Computed values

[r2SCAN meta-GGA] tetragonal Hf8AgZn3 in P4/mmm, No. 123: volume-normalised absorption cross-section of a small spherical particle in water over 400–700 nm = 11 μm²/μm³, volume-normalised absorption cross-section of a small spherical particle in water over 700–1350 nm = 5.2 μm²/μm³
[r2SCAN meta-GGA] monoclinic La2PdAl2 in C2/m, No. 12: L* (CIELAB colour) = 81, CIELAB red-green coordinate a* = -1, CIELAB b* = 1, chroma in the CIE L*a*b* colour space = 1
[r2SCAN+rVV10] monoclinic Y6BiSb2As3 in C2/m, No. 12: unscreened plasma frequency = 2.20 eV, vF,rms = 6.58 ×10⁵ m/s, resistivity–mean free path product (ρλ) = 68.2 ×10⁻¹⁶ Ω m², lowest Drude plasma frequency = 2.12 eV, largest principal plasma frequency = 2.28 eV, ρλ product along the best axis = 63.1 ×10⁻¹⁶ Ω m²
[r2SCAN meta-GGA] orthorhombic Y2MgCo2 in Immm, No. 71: net magnetization = 0.00 μ_B/atom
[r2SCAN meta-GGA] rhombohedral Sr2Rh3Sn in R-3m, No. 166: zz component of the Sr electric-field-gradient tensor in its principal axis system = 1.47 ×10²¹ V/m², η of the EFG at Sr = 0.00, Sr quadrupolar coupling magnitude = 10.9 MHz, Sr NQR frequency ν_NQR (highest line) = 1.81 MHz, zz component of the Rh electric-field-gradient tensor in its principal axis system = -6.65 ×10²¹ V/m², η of the EFG at Rh = 0.28
[r2SCAN meta-GGA] monoclinic Pb2(CN2)Cl2 in C2/m, No. 12: mh at 2° to [100] = 0.32 m₀, mh* along b = 1.3 m₀, hole effective mass at 2° from the normal to the ab plane = 2.2 m₀
[r2SCAN meta-GGA] orthorhombic LaNi3Rh2 in Cmmm, No. 65: computed E_gap = 0.00 eV
[r2SCAN meta-GGA] tetragonal Ba2LaF8 in I4/mmm, No. 139: electron occupation of the 2p subshell per fluorine atom = 5.6, centre of gravity of the occupied F 2p states with respect to the Fermi energy = -1.68 eV
[HSE06 hybrid DFT] monoclinic Na2CeVF8 in P2/m, No. 10: largest absolute integrated magnetization in any V atomic sphere = 1.53 μB, largest absolute integrated magnetization in any Ce atomic sphere = 0.94 μB
[r2SCAN meta-GGA] orthorhombic Nb2Ni3Ru3 in Pmmm, No. 47: ħω_p (intraband, unscreened) = 4.60 eV, lowest principal unscreened plasma frequency = 3.61 eV, energy of the lowest plasmon mode = 9.66 eV, fraction of incident sunlight absorbed by an opaque specimen = 34 %, visible transmittance T_vis at a film thickness of 10 nm = 9 %, spectral width of the indefinite-permittivity range = 0.00 eV
[HSE06 hybrid DFT] rhombohedral CsK2UF6 in R3, No. 146: computed smallest valence-to-conduction band separation at the same k-point = 1.70 eV
[r2SCAN shifted to the HSE06 gap] monoclinic Pu(OH)2Br in P2_1/m, No. 11: threshold energy for direct absorption of 1 per micrometer = 3.43 eV, computed offset of the absorption onset above the band gap = 0.15 eV, threshold energy for direct absorption of 10 per micrometer = 5.93 eV, α at 589 nm (direct transitions only) = 0.00 per μm, photovoltaic efficiency limit of a 0.5 μm film from direct optical transitions = 1.6 %
[r2SCAN meta-GGA] tetragonal RuRhPt4 in P4/mmm, No. 123: minimum Ru–Pt interatomic distance = 2.70 angstrom, shortest Pt–Pt bond length = 2.74 angstrom, shortest Rh–Rh bond length = 2.74 angstrom
[r2SCAN+U] orthorhombic YCoO3: second-order elastic constant C11 = 320 GPa, second-order elastic constant C12 = 136 GPa, second-order elastic constant C13 = 184 GPa, second-order elastic constant C22 = 412 GPa, second-order elastic constant C23 = 134 GPa, second-order elastic constant C33 = 332 GPa
[r2SCAN + SOC] rhombohedral Ra2CuO2Cl in R-3m, No. 166: magnitude of the valence-band spin splitting = 0.00 meV, k-linear spin-splitting coefficient of the valence band = 0.00 eV Å, conduction-band spin splitting Δc = 0.00 meV, coefficient α of the linear-in-k spin splitting in the conduction band = 0.00 eV Å
[HSE06 hybrid DFT] monoclinic FeScF5 in P2_1/c, No. 14: computed E_gap = 4.34 eV